Simulation summary

Rh3Ga (Pm-3m) was studied in DFT-r2SCAN, where its heat of formation equals -0.28 eV atom⁻¹. orthorhombic tungsten triselenide (WSe3) (Cmcm) was studied in DFT (LDA) (remark: doubtful: it includes the strain energy of another functional's geometry), where its heat of formation equals 0.04 eV atom⁻¹. rhombohedral La4Ba3O9 (R3) was studied in DSH, where its calculated largest spacing between adjacent energy levels near the Fermi level equals 5.735 eV and its calculated electronic gap between occupied and empty levels equals 5.735 eV. Within DFT-r2SCAN, substitutional Pd on the Co site in rhombohedral CoIrLa6 (R-3) (sublattice concentration 1/4) is found to have a unit-cell parameter a of 6.893 Å, a lattice parameter c of 20.10 Å, a ⟨d⟩ from the doped site to its 6 NNs of 2.961 Å and a relative change in volume per atom of 0.717 %.